First-principles data

formula & functional & shortest V nearest-neighbor distance [Å] \\
\hline
vanadium(IV) oxide(B) & DFT (PBE) & 1.702 \\